First-principles data

Compound, Space group, Case, Functional, Remark, Result
tetragonal STO, #140, "W-for-Ti substitution, charge +1, spin 1/2, about C1 symmetry, nucleus: Ti with 6 O at 1.89 to 2.00 Å, 3.92 Å from the atom with the most spin", PBEsol on HSE06 geometries, "hardly checked against measurements for such a metal; much of the isotropic part may be the PAW potential's error; some of the distortion may be the host's own; the orbital term is left out, and may be large", isotropic part of the ⁴⁷Ti hyperfine tensor 3.81 MHz
rutile titania, -, "F-for-O substitution next to a F-for-O substitution, charge 0, spin 1, about C2 symmetry, nucleus: Ti with 6 O at 1.87 to 2.03 Å, 2.87 Å from the atom with the most spin, mean of 2 alike", DD-PBE0 on HSE06 geometries, "hardly checked against measurements for such a metal; much of the isotropic part may be the PAW potential's error; the orbital term is left out, and may be large", isotropic part of the ⁴⁷Ti hyperfine tensor 1.61 MHz
HfO2, Pca21, "Ti on Hf's site next to interstitial O, charge +1, spin 1/2, about C1 symmetry, nucleus: Ti with 8 O at 1.91 to 2.70 Å, part of the defect, 2.16 Å from the atom with the most spin", DD-PBE0 on HSE06 geometries, transition-metal guests' couplings missed their lab check; this charge is never the stable one; the electron may be partly the host's own, isotropic part of the ⁴⁷Ti hyperfine tensor 1.62 MHz; ⁴⁷Ti anisotropic hyperfine coupling b (A∥ = a + 2b) 0.23 MHz